Computed values

When BaSr3Se3Te [Pmmm, no. 47] is calculated with DFT-r2SCAN, the mean bond length at the Sr site for 6-fold coordination is 3.233 Å.
We ran DFT-r2SCAN on SrAgO2 [C2/m] and found that its mean bond length at the Sr site for 6-fold coordination is 2.549 Å.
When Sr3Ca3HfO8 [C2/m, no. 12] is calculated with DFT-r2SCAN, the mean bond length at the Sr site for 6-fold coordination is 2.502 Å and the mean bond length at the Ca site for 6-fold coordination is 2.466 Å.
We ran DFT-HSE06 on SrCaMg4Al4N8 [P1, no. 1] and found that its mean bond length at the Sr site for 6-fold coordination is 2.738 Å.